Computed values

PBE run on (010)-oriented TaNbAsP surface (Imm2), 10.2 Å film finished: average DOS within approximately ±0.2 eV of the Fermi level = 0.548 states/eV per atom
PBE+D3(BJ) run on Pt2Se3Te (P3m1), sheet, 1 layer finished: average DOS within approximately ±0.2 eV of the Fermi level = 0.224 states/eV per atom